Computed values

Compound & Symmetry & Functional & Result \\
\hline
Pb2InNpBr8 & P2/m & r2SCAN+U & local magnetic moment on Np 3.78 μB \\
Ba$_2$LuCrO$_6$ & Fm$\bar{3}$m, cubic & r2SCAN+U & local magnetic moment on Cr 1.02 μB; local magnetic moment on O -0.03 μB \\
Ba$_3$Eu$_2$Si$_2$N$_6$ & C2/c, monoclinic & r²SCAN & local magnetic moment on Eu 6.56 μB \\
Zr11Co4Zn9 & Cmmm & r²SCAN & local magnetic moment on Co 0.17 μB \\
SrEuF4 & P4/mmm & r²SCAN & local magnetic moment on Eu 6.78 μB \\
NaCaMgCrSi$_4$O$_{12}$ & C2, monoclinic & r2SCAN+U & local magnetic moment on Cr 2.45 μB \\
LiInPaCl$_6$ & P$\bar{3}$1c, trigonal & r2SCAN+rVV10 & local magnetic moment on Pa 0.93 μB \\
Co$_2$NiPtAl$_4$ & R$\bar{3}$m, rhombohedral & r²SCAN & local magnetic moment on Co 1.19 μB; local magnetic moment on Ni 0.36 μB; local magnetic moment on Pt 0.11 μB \\
Co$_7$B$_3$ & P6$_3$mc, hexagonal & r²SCAN & local magnetic moment on B -0.08 μB \\
BaCaNiF6 & P-31c & r2SCAN+U & local magnetic moment on Ni 1.76 μB \\
NaGdHgF6 & P3 & r²SCAN & local magnetic moment on Gd 6.88 μB \\
Rb3MnIn3Br8 & R-3m & r2SCAN+U+rVV10 & local magnetic moment on Mn 4.60 μB \\
Cs2NaNpF6 & Fm-3m & r²SCAN & local magnetic moment on Np 3.41 μB \\
CdPuCl$_6$ & C2/m, monoclinic & r2SCAN+rVV10 & local magnetic moment on Pu 3.86 μB \\
Ba2UCmO6 & Fm-3m & r2SCAN+U & local magnetic moment on U 0.94 μB; Cm magnetic moment 6.27 μB \\
Eu2MgIrO6 & P21/c & r²SCAN & local magnetic moment on Eu 6.21 μB; local magnetic moment on Ir -0.69 μB \\
KBa2CeF8 & I-4m2 & r2SCAN+U & local magnetic moment on Ce 0.95 μB \\
FeCoSi$_2$ & P2$_1$, monoclinic & r²SCAN & local magnetic moment on Fe 0.74 μB; local magnetic moment on Co 0.50 μB \\
Na$_2$Co$_2$MnO$_6$ & C2/m, monoclinic & r2SCAN+U & local magnetic moment on Mn 2.66 μB \\
Ba$_2$CrAmO$_6$ & Fm$\bar{3}$m, cubic & r2SCAN+U & local magnetic moment on Cr -2.47 μB; local magnetic moment on Am 3.85 μB; local magnetic moment on O -0.07 μB \\
CsNaNpCl$_6$ & P$\bar{3}$1c, trigonal & r2SCAN+U & local magnetic moment on Np 2.88 μB \\
UNpMnFe & F$\bar{4}$3m, cubic & r²SCAN & local magnetic moment on U 1.57 μB; local magnetic moment on Np 3.14 μB; local magnetic moment on Mn -3.15 μB; local magnetic moment on Fe -2.55 μB \\
Y$_8$CuGe$_5$ & I$\bar{4}$, tetragonal & r²SCAN & local magnetic moment on Cu 0.05 μB \\
CrMnIrSi & F$\bar{4}$3m, cubic & r²SCAN & local magnetic moment on Cr -1.81 μB; local magnetic moment on Mn 3.49 μB; local magnetic moment on Ir 0.27 μB; local magnetic moment on Si 0.05 μB \\